Computed values

Crystal; Space group; Case; Method; Result
MgPd3Al2; P4/mmm, tetragonal; (103) surface, terminated by Pd over MgPdAl2; DFT (r2SCAN); surface relaxation Δz of the outer Pd atoms (relative to the slab center, outward positive) -0.18 Å
MgPd4Cu3; P4/mmm, tetragonal; (101) surface, terminated by a half-occupied layer of MgCu over 2 Pd; DFT (r2SCAN); "surface relaxation Δz of the outer Cu atoms (relative to the slab center, outward positive) -0.36 Å; surface relaxation Δz of the outer Mg atoms (relative to the slab center, outward positive) -0.14 Å"